Calculated properties

Pca2₁ Hf0.75Zr0.25O2 with 6.25% Ge on the cation sites, zero stress, one Hf23Zr7Ge2O64 SQS supercell, coherent switching, oxygen moving across the cation planes, Pbcm pathway; PBEsol (remark: not checked against measurements); switching barrier 164.6 meV per formula unit; energy of the reversed state relative to the start, with the dopants left in place -0.1 meV per formula unit; spontaneous polarization (half the charge switched along c) 76.2 μC/cm²
polar orthorhombic (Pca21) ZrO2 with N on 3.12% of the anion sites and compensating vacancies on 1.56% of the O sites, Zr32O61N2 supercell of a (111) film at -2% biaxial strain, uniform switching path where polar and spacer layers trade places in function; PBEsol (remark: not checked against measurements); switching barrier 51.0 meV per formula unit; energy of the reversed state relative to the start, with the dopants left in place 43.6 meV per formula unit; spontaneous polarization (half the charge switched along c) 54.1 μC/cm²
wurtzite-structure AlN with 8.33% of its cation sites occupied by Y, (0001) film, biaxial strain ε = 0%, one Al44Y4N48 quasirandom cell, lowest-lying unconstrained +P to −P path found, 48 f.u.; PBEsol (remark: not checked against measurements); switching barrier 73.8 meV per formula unit
Er-doped polar orthorhombic ZrO2 (Pca2₁) with Er on 6.25% of cation sites and charge-compensating vacancies on 1.56% of O sites, (001) layer under equibiaxial strain of 0%, one Zr30Er2O63 special quasi-random cell, domain-wall-free switching with interchange of spacer and polar sublayers; r2SCAN (remark: not checked against measurements); switching barrier 33.0 meV per formula unit; energy of the reversed state relative to the start, with the dopants left in place 14.9 meV per formula unit; spontaneous polarization (half the charge switched along c) 46.0 μC/cm²
ZrO2:(Mg,Ta) in the polar Pca2₁ phase, on 6.25% and 12.5% of cation sites respectively, zero stress, one Zr26Ta4Mg2O64 SQS supercell, coherent switching, oxygen moving across the cation planes, Pbcm pathway; LDA (remark: not checked against measurements); switching barrier 137.9 meV per formula unit; energy of the reversed state relative to the start, with the dopants left in place 4.5 meV per formula unit; spontaneous polarization (half the charge switched along c) 68.3 μC/cm²
Ba-doped polar orthorhombic Hf0.25Zr0.75O2 (Pca2₁) with Ba on 6.25% of cation sites and charge-compensating vacancies on 3.12% of O sites, zero stress, one Zr23Hf7Ba2O62 SQS supercell, coherent switching, oxygen moving across the cation planes, Pbcm pathway; r2SCAN+rVV10 (remark: not checked against measurements); switching barrier 119.0 meV per formula unit; energy of the reversed state relative to the start, with the dopants left in place 0.5 meV per formula unit; spontaneous polarization (half the charge switched along c) 59.5 μC/cm²
Ca and Ti co-doped wurtzite GaN (8.33% and 8.33% of cation sites, respectively), Ga40Ca4Ti4N48 SQS (one configuration), (0001) film strained biaxially by -2%, homogeneous +P to -P or reverse switching through the layered hexagonal structure; HSE06 on r2SCAN+rVV10 geometries (remark: not checked against measurements); switching barrier 567.5 meV per formula unit
HfO2:(Sc,P) in the polar Pca2₁ phase, on 3.12% and 3.12% of cation sites respectively, zero external stress, single Hf30ScPO64 SQS cell, concerted ferroelectric switching via tetragonal geometry; LDA (remark: not checked against measurements; the tetragonal structure is distorted); switching barrier 48.1 meV per formula unit; energy of the reversed state relative to the start, with the dopants left in place 1.2 meV per formula unit; spontaneous polarization (half the charge switched along c) 51.7 μC/cm²
ferroelectric orthorhombic (Pca2_1) HfO2 with 3.12% uncompensated oxygen vacancies (per O site), biaxially strained (-2%) (001) film, Hf32O62 cell, single-domain polarization reversal passing through the tetragonal phase; LDA (remark: not checked against measurements); switching barrier 73.8 meV per formula unit; energy of the reversed state relative to the start, with the dopants left in place 0.0 meV per formula unit; spontaneous polarization (half the charge switched along c) 63.2 μC/cm²
Er-doped polar orthorhombic HfO2 (Pca2₁) with Er on 6.25% of cation sites and charge-compensating vacancies on 1.56% of O sites, (111) epitaxial film, biaxial strain of 0%, alloy modelled by one Hf30Er2O63 SQS, spatially uniform switching by oxygen transit through the metal planes, via Pbcm; r2SCAN+rVV10 (remark: not checked against measurements); switching barrier 165.8 meV per formula unit; energy of the reversed state relative to the start, with the dopants left in place 3.0 meV per formula unit; spontaneous polarization (half the charge switched along c) 67.3 μC/cm²; spontaneous polarization (normal to the film) 39.1 μC/cm²
Sc-doped polar orthorhombic HfO2 (Pca2₁) with Sc on 12.5% of cation sites and charge-compensating vacancies on 3.12% of O sites, (001) layer under equibiaxial strain of +2%, one Hf28Sc4O62 special quasi-random cell, domain-wall-free switching with interchange of spacer and polar sublayers; LDA (remark: not checked against measurements); switching barrier 37.2 meV per formula unit; energy of the reversed state relative to the start, with the dopants left in place 27.1 meV per formula unit; spontaneous polarization (half the charge switched along c) 48.2 μC/cm²
wurtzite-structure ZnS with 16.7% of its cation sites occupied by Ca, stress-free, one Zn40Ca8S48 SQS, homogeneous ferroelectric reversal along the path through the layered-hexagonal nonpolar reference; LDA (remark: not checked against measurements); switching barrier 239.0 meV per formula unit; energy of the reversed state relative to the start, with the dopants left in place 0.8 meV per formula unit; spontaneous polarization (half the charge switched along c) 58.3 μC/cm²
ferroelectric orthorhombic (Pca2_1) ZrO2 with 3.12% uncompensated oxygen vacancies (per O site), Zr32O62 supercell of a (111) film at -2% biaxial strain, uniform switching path where polar and spacer layers trade places in function; r2SCAN (remark: not checked against measurements); switching barrier 32.7 meV per formula unit; energy of the reversed state relative to the start, with the dopants left in place 13.6 meV per formula unit; spontaneous polarization (half the charge switched along c) 57.2 μC/cm²
polar orthorhombic (Pca21) ZrO2 with La on 3.12% of the cation sites and Cl on 1.56% of the anion sites, zero stress, one Zr31LaO63Cl SQS supercell, coherent switching, oxygen moving across the cation planes, Pbcm pathway; r2SCAN+rVV10 (remark: not checked against measurements); switching barrier 127.5 meV per formula unit; energy of the reversed state relative to the start, with the dopants left in place 18.0 meV per formula unit; spontaneous polarization (half the charge switched along c) 63.9 μC/cm²
polar orthorhombic (Pca21) ZrO2 with Be on 3.12% of the cation sites and compensating vacancies on 1.56% of the O sites, (111) film at -2% biaxial strain, one quasi-random Zr31BeO63 cell, uniform polarization reversal through the tetragonal structure; HSE06 on r2SCAN+rVV10 geometries (remark: not checked against measurements); switching barrier 18.2 meV per formula unit
wurtzite AlN co-doped with Si on 4.17% of cation sites and C on 4.17% of anion sites, stress-free, one Al46Si2C2N46 SQS, homogeneous ferroelectric reversal along the path through the layered-hexagonal nonpolar reference; r2SCAN+rVV10 (remark: not checked against measurements); switching barrier 247.1 meV per formula unit; energy of the reversed state relative to the start, with the dopants left in place 0.9 meV per formula unit; spontaneous polarization (half the charge switched along c) 136.6 μC/cm²
polar orthorhombic (space group No. 29) HfO2 co-substituted with Y (6.25% of cation sites) and Gd (6.25% of cation sites) plus compensating O-site vacancies (3.12% of O sites), zero stress, one Hf28Y2Gd2O62 SQS supercell, coherent switching, oxygen moving across the cation planes, Pbcm pathway; LDA (remark: not checked against measurements); switching barrier 177.1 meV per formula unit; energy of the reversed state relative to the start, with the dopants left in place 21.1 meV per formula unit; spontaneous polarization (half the charge switched along c) 70.3 μC/cm²
HfO2:(Y,Mo) in the polar Pca2₁ phase, on 6.25% and 3.12% of cation sites respectively, σ = 0, Hf29Y2MoO64 SQS (one configuration), lowest path found for P reversal of 32 f.u., no constraint on the path; PBEsol (remark: not checked against measurements); switching barrier 46.9 meV per formula unit
wurtzite AlN with Y on 33.3% of the cation sites, (0001) film at +2% biaxial strain, one quasi-random Al32Y16N48 cell, uniform polarization reversal through the layered hexagonal structure; HSE06 on r2SCAN+rVV10 geometries (remark: not checked against measurements); switching barrier 228.8 meV per formula unit
Pca2₁ ZrO2 with 12.5% Ti on the cation sites, film orientation (111), biaxial strain -2%, one Zr28Ti4O64 SQS, switching path: uniform, via tetragonal; PBEsol (remark: not checked against measurements; the tetragonal structure is distorted); switching barrier 28.5 meV per formula unit; energy of the reversed state relative to the start, with the dopants left in place -2.3 meV per formula unit; spontaneous polarization (half the charge switched along c) 59.3 μC/cm²
wurtzite-structure GaN with 8.33% of its cation sites occupied by In, Ga44In4N48 SQS (one configuration), (0001) film strained biaxially by -2%, homogeneous +P to -P or reverse switching through the layered hexagonal structure; LDA (remark: not checked against measurements); switching barrier 666.0 meV per formula unit; energy of the reversed state relative to the start, with the dopants left in place 0.0 meV per formula unit; spontaneous polarization (half the charge switched along c) 142.6 μC/cm²
wz-Zn0.67Mg0.33O with Ce and compensating vacancies on 4.17% and 4.17% of the cation lattice sites, respectively, stress-free, one Zn28Mg16Ce2O48 SQS, homogeneous ferroelectric reversal along the path through the layered-hexagonal nonpolar reference; r2SCAN (remark: not checked against measurements); switching barrier 41.0 meV per formula unit; energy of the reversed state relative to the start, with the dopants left in place -7.2 meV per formula unit; spontaneous polarization (half the charge switched along c) 70.5 μC/cm²
Ga and Gd co-doped wurtzite AlN (12.5% and 12.5% of cation sites, respectively), σ = 0, Al36Ga6Gd6N48 SQS (one configuration), lowest path found for P reversal of 48 f.u., no constraint on the path; HSE06 on r2SCAN+rVV10 geometries (remark: not checked against measurements); switching barrier 62.7 meV per formula unit
Hf0.5Zr0.5O2:(Ca,Ta) in the polar Pca2₁ phase, on 3.12% and 6.25% of cation sites respectively, zero external stress, single Zr15Hf14Ta2CaO64 SQS cell, concerted ferroelectric switching via tetragonal geometry; HSE06 on r2SCAN+rVV10 geometries (remark: not checked against measurements); switching barrier 52.2 meV per formula unit